optB88-vdW predicts that an In dopant on a Co site (site 1 of 2) in Co3Se4O10Cl2 (space group #12) (1 in 6) (remark: doubtful) has a theoretical widest band gap in the vicinity of the Fermi level of 0.805 eV.